crystal	symmetry	system	theory	result
Pt2In	P63/mmc	-	r²SCAN	DOS within ~0.2 eV of EF 0.267 states/eV per atom
TiNb2TaC4	P2/m	-	PBEsol	DOS within ~0.2 eV of EF 0.331 states/eV per atom
MgSc4Al5	P4/mmm	(001) biaxial strain, ε∥ = +3%, ε⊥ = 0	mBEEF	DOS within ~0.2 eV of EF 0.517 states/eV per atom
Ir3Si	I4/mcm	(001) biaxial strain, ε∥ = +4.5%, ε⊥ = 0	r²SCAN	DOS within ~0.2 eV of EF 0.727 states/eV per atom; strain energy Es 104.9 meV per atom; mean in-plane stress σ∥ (positive = tensile) 23.66 GPa